Within r²SCAN, BC3Co8 [C2/m] (remark: doubtful: the cell and its end members may not have kept one structure) is found to have a mixing energy relative to Co2C and Co2B in the Pnnm structure of 7.445 meV atom⁻¹.